Simulation summary

Calculations on Nb2AsP3 (Cm) with LDA (remark: doubtful: it includes the strain energy of another functional's geometry) yield an energy of mixing from NbAs2 and NbP2 in the C2/m structure of 10.62 meV/atom.